At the r2SCAN level, triclinic C11 Sc9 Ta2 Ti2 (space group P-1) (remark: the magnetic order is undecided) shows an abs(P(E<sub>F</sub>)) of 82 %.